First-principles data

formula, case, theory, remark, Bader charge on O in the ground state [e], "Q_Bader of O (final state, incl. core-hole charge) [e]"
"SiO2(101) (α-cristobalite, single SiOH: 4.9 nm⁻²)", "surface O atom (bonded to Si, and to Hf of the adsorbate; 0.4 Å below the adsorbate-free surface's top heavy atom) beside the adsorbed product of the step O-Hf(C5H5)(NMe2)2* + NH3 → O-Hf(C5H5)(NH2)(NMe2)* + HNMe2 (earlier: HfCp(NMe2)3 binds at O-H and loses NMe2 as HNMe2), θ = 0.61 nm⁻²", r²SCAN on r²SCAN+rVV10 geometries, the product may have lower forms, -1.47, -0.84